First-principles data

Compound, System, Method, Remark, "Film thickness from the topmost atom of the uncoated substrate to the topmost atom of the monolayer, ignoring hydrogen [Å]"
bare Cu(100) surface, "ordered monolayer of the alkyne C14H26 (R-C≡CH → RCC* + ½ H2, R = dodecyl), molecules packed at 5.26 per nm², 2 to a cell", rev-vdW-DF2, this kind of calculation missed its lab check, 16.2
bare TiN(100), "ordered monolayer of the thiol C12H26S (R-SH → RS* + ½ H2, R = dodecyl), 4.48 molecules per nm², 2 per cell", rev-vdW-DF2, this kind of calculation missed its lab check, 13.9
bare anatase TiO2(101), "ordered monolayer of the thiol C6H6S (R-SH → RS* + H*, R = phenyl, H* on a surface anion), 2.58 molecules per nm², 1 per cell", rev-vdW-DF2, "this kind of calculation missed its lab check; protons moved, so the layer isn't quite the equation's product", 3.5
bare Co(0001) surface, "ordered monolayer of the carboxylic acid C9H18O2 (R-COOH → RCOO* + ½ H2, R = octyl), molecules packed at 5.44 per nm², 2 to a cell", rev-vdW-DF2, this kind of calculation missed its lab check, 12.1